compound & case & method & remark & result \\
\hline
amorphous SiOCN with 11% H (modelled as Si40O40N18C10H14) & reaction Si-N + CH3OH → Si-OCH3 + H-N of one molecule with one Si-N bond, at one 1.72 Å bond picked for a low transition state, with the attacked Si bonded to 1 O and 3 N, and the leaving N to 1 H and 2 Si at angles of 116° and 116° to the bond & r2SCAN on r2SCAN+rVV10 geometries & barely checked against measurements; the glass is a bond-switching model; probably about 0.2 eV too low, to judge by coupled cluster on molecules; the attacked bond doesn't fully break & energy of the transition state with respect to the separated reactants (free molecule and glass) 0.43 eV; energy barrier relative to the most stable pre-reaction complex at the bond 1.05 eV \\
interstitial B atom at the CoSi(001) (B20) / Ru(0001) coincidence heterointerface & solute coverage 1 atom per 0.96 nm², 5:15 coincidence cell, 11.6° rotation, Ru strained 2.5% and -1.4% & RPBE & the same calculation in r2SCAN missed its lab check; an idealized interface, with no sites tried inside the Ru; the interface was relaxed in a higher electronic state; the host has moments that may be an artifact; the conductor would break within itself first & Rice-Wang change in work of separation per solute atom, solute on the Ru fracture surface (negative if embrittling) -0.06 eV \\